DFT results

Q: What does RPBE give for CuZn2O3 [Cm]?
A: The magnetic moment per atom is 0.00 μB per atom.

Q: What does HSEsol give for MnO [I-4m2]?
A: The magnetic moment per atom is 0.00 μB per atom.